Calculated properties

OH-terminated m-HfO2(001) (7.6 bridging OH nm⁻²), intact adsorbed Hf(NMe2)4, adsorbate coverage of 0.95 per nm²
functional: r2SCAN on r2SCAN+rVV10 geometries
remark: at best metastable, as a reacted form is lower
shift of the vacuum level by the adsorbate (relative to the adsorbate-free surface): -0.58 eV

cubic In2O3, Hf-O pair (Hf_In–O_i), charge -1, C1 symmetry, local vibrational mode: the 4th highest of 5, mostly of atoms other than the defect's O
functional: r²SCAN
remark: its lab check passed, but had no case like this; may lie within the host's longitudinal optical band
harmonic wavenumber: 652 cm-1
harmonic wavenumber (¹⁸O in place of ¹⁶O at the defect's O): 649 cm-1

In-Ga-Zn oxide (amorphous, 2:1:2 metal atomic ratio), Ga atom (bonded to 4 O; 3.43 Å from the defect) at an O vacancy with one H 2.2 Å away (charge -1; as H on metal; the missing O was bonded to 2 In and 1 Zn; the metals nearest to the vacant site are Zn at 1.7 Å, In at 2.0 Å, In at 2.4 Å, Zn at 2.9 Å and Ga at 3.5 Å)
functional: LAK on r2SCAN geometries
remark: such values missed their lab check; a learned potential made the glass; metals trap two of the electrons, and in HSE06 such forms are almost never as stable as charge +1
quadrupole coupling C_Q of ⁷¹Ga: 14.8 MHz

Ta in Im-3m, Si on Ta's site at the ⟨100⟩ edge dislocation, Burgers vector ⟨100⟩, line along ⟨011⟩, glide plane (011), one defect per 9.3 Å of line
functional: r2SCAN on PBEsol geometries
remark: this method missed its lab check
binding energy to the dislocation (positive if they attract): 2.36 eV

N vacancy with added H near the interface of SiO2 on the polar faces of GaN, interface 1 (SiO2 on Ga-polar GaN(0001)), 3.9 Å into the GaN
functional: HSE
remark: one site in one model; shallow levels aren't counted; the passivant doesn't stay bonded at the defect
stable charge with the Fermi level at the VBM of GaN: 2 e
stable charge with the Fermi level at the CBM of GaN: 0.00 e

gas-phase dissociative electron attachment e⁻ + BMe2(NiPr2) → BMe2 + NiPr2⁻
functional: r2SCAN-D4//ωB97X-D3(BJ)
remark: not checked against measurements
thermochemical threshold energy at 0 K: 4.02 eV

interstitial B at the Σ5 (210)[001] symmetric tilt grain boundary in CsCl-type NiAl, GB coverage: 1 B/(0.37 nm²), loading: tension along the GB normal, T: 0 K, lateral lattice: fixed, bicrystal: 88 sites, min. width: 5.7 Å, GB spacing: 14 Å
functional: RPBE
remark: not checked against measurements; too small to tell from the scatter between runs
change in the ideal tensile strength from the clean boundary's: 0.5 %

HfSiO4 in I4_1/amd, K-for-Hf substitution (K_Hf)
functional: r2SCAN with HSE06 band edges + a polaron self-interaction correction
remark: the host's gap may be too narrow; the carriers probably lie mostly on the host's atoms
transition level above valence band (-2/-3): 1.95 eV
transition level below conduction band (-2/-3): 5.30 eV

outward diffusion of C at the Al-terminated γ-TiAl(110) surface, indices of the four-atom cell, 1.5 C atoms/nm², from its most stable site 2.15 to 5 Å deep to that up to 2.15 Å deep
functional: BEEF-vdW + harmonic transition-state theory on rescaled rev-vdW-DF2 geometries and vibrations
remark: not checked against measurements; a whole plane shifted sideways, so it may depend on the slab's size
log10 of the rate constant in s⁻¹ (200 °C): -11.0
log10 of the rate constant in s⁻¹ (300 °C): -6.7
log10 of the rate constant in s⁻¹ (400 °C): -3.8

amorphous In-Ga-Zn oxide (In:Ga:Zn = 3:1:1), O atom (of a hydroxyl; neighbours In at 2.17 Å (which has 5 O), In at 2.37 Å (6 O), In at 2.55 Å (6 O); H at 0.993 Å; 0.99 Å from the defect) at interstitial H (charge +1; as a hydroxyl; nearest metals In at 2.4 Å, Zn at 2.6 Å, In at 2.6 Å, In at 2.9 Å and Ga at 3.0 Å)
functional: LAK ΔSCF on r2SCAN geometries
remark: a learned potential made the glass; without the cell's charged background, about 0.2 eV higher per unit of positive charge
core-level O 1s binding-energy shift (relative to its element's mean in the defect-free film): 1.41 eV

aqueous-phase reaction [Zn(C2H8N2)2(H2O)2]²⁺ + C2H8N2 → [Zn(C2H8N2)3]²⁺ + 2 H2O, ligand, in any protonation state: ethylenediamine
functional: r2SCAN-D4/SMD//B3LYP-D4 with 12 explicit outer waters
remark: the same calculation in ωB97M-V/SMD missed its lab check; the method's mean absolute error on like measurements is 2.9 log units; a structure keeps a stray imaginary mode
log10 of the binding constant at 25 °C: 2.0

adsorbed Cl atom on Rh(100)
functional: optB88-vdW//rev-vdW-DF2
remark: the same calculation in rev-vdW-DF2 missed its lab check
adsorption energy (negative if bound): -3.75 eV
formation energy (against HCl(g) and H2(g)): -1.55 eV

rearranged form of fluorinated α-Al2O3(1-102), with terminal F and bridging F, after replacing 4.9 O per nm² by 2 F each, reaction O(surface) + 2 HF(g) → 2 F(surface) + H2O(g), in-plane supercell area: 1.22 nm2
functional: rev-vdW-DF2//r2SCAN+rVV10
remark: not checked against measurements; a rebuilt layer, which a real surface needn't reach
mean reaction energy (from zero up to this coverage): -1.50 eV
mean reaction energy (from 3.3 per nm² up to this coverage): -1.45 eV

amorphous InGaZnO4 with no adsorbates, band of the symmetric C-H stretch of CH3 bonded to Al (the lower in wavenumber of 2 such; one mode per cell) at the reacting site before the step AlMe2* → AlMe* + Me* (earlier: AlMe3 monomer dissociates at its bond to Me), slab model with a cell area of 1.2 nm²
functional: GGA-PBEsol
remark: one small patch, and a learned potential made the glass
mean length of the stretching bonds: 1.110 Å

bare RuO2(110) surface, ordered monolayer of the phosphonic acid C8H19O3P (R-PO(OH)2 → RPO3H* + H*, R = octyl, H* on a surface anion), 2.55 molecules/nm², 1 per cell
functional: BEEF-vdW on rev-vdW-DF2 geometries
remark: this kind of calculation missed its lab check; r2SCAN+rVV10's magnetism here may be an artefact; such changes were mostly too negative; without spin, though the layer may be magnetic
change in work function on coating: -0.62 eV

third intermediate in the aqueous cleavage of the Si-O bond of Si(OH)3-OH by water (helped by HF), 3 further explicit waters, etchant at 1 mol/L, associative path; at this point: adduct
functional: B3LYP-D4/C-PCM
Si-O distance (bond to the leaving group): 2.017 Å

gas-phase ion-pair formation e⁻ + NiCl2(tmeda) → NiCl(tmeda)⁺ + Cl⁻ + e⁻, tmeda: tetramethylethylenediamine
functional: r2SCAN-D4//ωB97X-D3(BJ)
remark: not checked against measurements
thermochemical threshold energy at 0 K: 6.10 eV

a-InZnO (In:Zn = 5:1), O atom (neighbours Zn at 2.00 Å (which has 4 O), In at 2.06 Å (4 O), In at 2.18 Å (6 O), In at 2.33 Å (6 O); 3.22 Å from the defect) at an O vacancy (charge 0; the missing O was bonded to 3 In and 1 Zn; nearest metals In at 1.8 Å, Zn at 2.4 Å, In at 2.6 Å, In at 2.7 Å and In at 3.0 Å), broadening of 1 eV, energy axis shifted so the ZnO peak matches experiment
functional: r2SCAN with a full core hole
remark: such values missed their lab check; a learned potential made the glass; it may ionize in a larger cell
onset of the O K-edge absorption (where the cross-section reaches 0.25 Mb): 531.34 eV
centroid of the O K-edge absorption (over 528 to 548 eV): 538.53 eV
peak energy of the O K-edge absorption (1st of 2 peaks): 533.3 eV
peak energy of the O K-edge absorption (2nd of 2 peaks): 539.1 eV

short-circuited Pt(111)/wurtzite Al0.67Sc0.33N(0001)/Pt(111) capacitor, 8 cation planes thick, ordered alloy with zigzag chains of the rarer cation, fcc Pt strained to fit the film, abrupt single-domain model, with W in place of the metal of the electrode's first plane at its top interface, at the bottom electrode
functional: PBEsol on r2SCAN+rVV10 geometries
remark: the same calculation in r2SCAN+rVV10 missed its lab check; an electrode reconstructed; includes any change in the interface's bonding
change in the electron barrier on polarization switching (pointing away from the electrode minus toward it): -0.45 eV

C in Fd-3m, Cu interstitial at the (111) intrinsic stacking fault, charge state +1
functional: HSE06 on r2SCAN geometries (VASP)
remark: not checked against measurements
segregation energy (on the lowest site in the fault, negative if bound): -1.340 eV

Ge–Si bond oxidation reaction between GeH2(OH)-SiH3 (cluster representation of SiGe) and the aqueous H2O2/HF system, multi-step oxidation pathway, 3 extra explicit waters, 1 mol L⁻¹ pre-associated etchant
functional: LC-ωPBE-D3(BJ)/SMD//B3LYP-D4
remark: this method missed its lab check; the change with temperature is unreliable; ωB97M-V's barriers for Ge and SiGe are far above those from measured etch rates
log10 of the Eyring rate per bond in s⁻¹ (80 °C, 1 mol/L of preassociated etchant): -6.0

amorphous form of AlOF, ligand transfer F* + HCOOH → HCOO* + HF, which hands HCOO to a top Al atom (originally bonded to 4 F and 2 O), in-plane supercell area: 1.39 nm2
functional: rev-vdW-DF2//r2SCAN+rVV10
remark: not checked against measurements; one site of one small amorphous model; the starting site has a lower form
reaction energy (from the separated reactants to the separated products, in the surface's lowest form found): -0.36 eV

In-Ga-Zn oxide (amorphous, 2:3:1 metal atomic ratio), O atom (bonded to 1 In, 1 Ga and 1 Zn; 2.90 Å from the defect) at an O vacancy holding one H (charge -1; as H on metal; the missing O was bonded to 2 In, 1 Ga and 1 Zn; nearest metals In at 1.7 Å, Zn at 2.2 Å, Ga at 2.3 Å, In at 3.1 Å and Ga at 3.4 Å)
functional: r²SCAN
remark: not checked against measurements; a learned potential made the glass; it may ionize in a larger cell; metals trap two of the electrons, and in HSE06 such forms are almost never as stable as charge +1; without the cell's charged background, about 0.2 eV higher per unit of positive charge; with the core hole its sign may differ
initial-state O 1s binding-energy shift (relative to its element's mean in the defect-free film): -0.67 eV
initial-state O 1s binding-energy shift (relative to the same atom without the defect): 0.32 eV

H-decorated O vacancy near the interface of amorphous HfO2 on amorphous InGa3Zn2O8, 2.0 Å into the a-HfO2 from interface 1
functional: HSE
remark: one site in one model; includes a wider rearrangement of the stack; a lower structure may be missing; the passivant doesn't stay bonded at the defect; its depth differs with its charge; not checked against measurements
passivation reaction energy (negative if exothermic) exchanging atoms with H2 molecules (Fermi level at mid-gap of amorphous InGa3Zn2O8): -1.84 eV

monoclinic ZrO2, Nb-Si pair (Nb_Zr–Si_Zr), ground-state structure at each charge state q
functional: HSE
remark: not checked against measurements
change in formation energy at a hydrostatic volume change of -1.5% (charge +1, Fermi level at the valence band top): -107 meV
change in formation energy at a hydrostatic volume change of +1.5% (charge +1, Fermi level at the valence band top): 87 meV
change in formation energy at -2% biaxial strain in the (001) plane (charge +1, Fermi level at the valence band top): -471 meV
change in formation energy at +2% biaxial strain in the (001) plane (charge +1, Fermi level at the valence band top): 175 meV
change in formation energy at -1% strain under uniaxial stress along [100] (charge +1, Fermi level at the valence band top): -30 meV
change in formation energy at +1% strain under uniaxial stress along [100] (charge +1, Fermi level at the valence band top): 24 meV

aqueous peracetic acid oxidation of Si–H in Si(SiH3)F2-H with HF present, a cluster model of Si, multi-step oxidation pathway, 3 extra explicit waters, 1 mol L⁻¹ pre-associated etchant
functional: LC-ωPBE-D3(BJ)/SMD//B3LYP-D4
remark: this method missed its lab check; in ωB97M-V/SMD it lies below a neighboring minimum, so is no barrier from that side
Gibbs energy of the first transition state relative to the separated reactants (Si-O forms and 3 H transfers, 25 °C): 33.0 kJ/mol

Cl-covered Ge(001)-2×1, reaction SiH2Cl2(g) + Cl* → H* + SiHCl3(g) (exchange with a surface group; the two bonds swap partners) at a surface Ge atom, 2.56 nm² cell
functional: transition-state theory on HSE06-D3(BJ)//r2SCAN+rVV10
remark: not checked against measurements
log10 of the rate of crossing the barrier in s⁻¹ (from the gas at 1 Torr, per free site, 300 °C): -7.9
log10 of the rate of crossing the barrier in s⁻¹ (from the gas at 1 Torr, per free site, 400 °C): -6.5
log10 of the rate of crossing the barrier in s⁻¹ (from the gas at 1 Torr, per free site, 500 °C): -5.5
log10 of the rate constant of crossing the barrier in s⁻¹ (from the adsorbed state, 300 °C): 0.8
log10 of the rate constant of crossing the barrier in s⁻¹ (from the adsorbed state, 400 °C): 2.5
log10 of the rate constant of crossing the barrier in s⁻¹ (from the adsorbed state, 500 °C): 3.7

the reaction Co(acac)2(g) + Si2H6(g) → CoSi2(s) + 2 CH3CCH(g) + 2 HCHO(g) + 2 CO(g) + 4 H2(g), acac: acetylacetonate
functional: ωB97M(2) with measured sublimation enthalpies and rev-vdW-DF2's formation energy of the solid
remark: the same calculation in ωB97M-V missed its lab check
reaction enthalpy at 298 K: 5.37 eV

gaseous PtBr2(CO)2, name: dibromodicarbonylplatinum
functional: binary-encounter-Bethe (BEB) theory on G0W0 levels//ωB97X-D3(BJ)
remark: not checked against measurements
peak total electron-impact ionization cross section: 20.4 Å²
electron energy at the peak of the ionization cross section: 72 eV

4H-SiC(000-1) surface with every top C atom bearing one H, once 2.0 H/nm² have been adsorbed, removal of one surface atom as SiH4(g), in-plane supercell area: 0.98 nm2
functional: r2SCAN+rVV10
remark: not checked against measurements; a rebuilt layer, which a real surface needn't reach; an upper bound; on the hexagonally stacked one of this polytype's two terraces
removal energy (at the easiest site found, with any ligands taken from the surface): 5.95 eV

amorphous In-Ga oxide (In:Ga = 1:5), O atom (bonded to 1 In and 2 Ga; 2.82 Å from the defect) at interstitial H (charge +1; as a hydroxyl; nearest metals Ga at 2.4 Å, Ga at 2.5 Å, Ga at 2.9 Å, In at 3.0 Å and Ga at 3.1 Å)
functional: LAK on r2SCAN geometries
remark: such values missed their lab check; a learned potential made the glass; includes a lasting rearrangement of the glass
quadrupole coupling C_Q of ¹⁷O: 3.87 MHz

O_ad on free-standing ML SnO
functional: r2SCAN+rVV10
remark: the adatom has sunk in, nearly as a split interstitial; one charge is never the lowest in HSE06 (negative U); such values missed their lab check
transition level above valence band (0/-1): 2.40 eV
transition level below conduction band (0/-1): 1.02 eV
transition level relative to the vacuum level (0/-1): -3.46 eV